First-principles data

Compound & Symmetry & Theory & Remark & Result \\
\hline
RbIF$_{6}$ & R$\bar{3}$ & PBEsol+D3(BJ) & doubtful & m$_{h}$* (harmonic average over directions) 6.268 m₀ \\
Zn$_{4}$Te$_{3}$Se & Amm2 & LDA & - & m$_{h}$* (harmonic average over directions) 0.244 m₀ \\
Rb$_{2}$Ca$_{2}$AsSb & P4mm & TASK & doubtful & m$_{h}$* (harmonic average over directions) 4.697 m₀ \\
CdPbTeO$_{6}$ & P312 & LAK & doubtful & m$_{h}$* (harmonic average over directions) 4.837 m₀ \\
AgGa$_{2}$PSe$_{2}$ & I$\bar{4}$m2 & LDA & doubtful: the gap is so narrow that the bands may be inverted & m$_{h}$* (harmonic average over directions) 0.107 m₀ \\
CsK$_{3}$Au$_{2}$Bi$_{2}$ intermetallic & Pm & GGA-PBEsol & doubtful & m$_{h}$* (harmonic average over directions) 1.680 m₀ \\
YLuSi$_{2}$O$_{7}$ & C2 & LDA & - & m$_{h}$* (harmonic average over directions) 2.582 m₀; Y$_{2}$Si$_{2}$O$_{7}$–Lu$_{2}$Si$_{2}$O$_{7}$ mixing energy (C2/m endmembers as reference) -0.509 meV atom⁻¹ \\
RbLiCdS2 & I-4m2 & TASK & - & m$_{h}$* (harmonic average over directions) 1.228 m₀ \\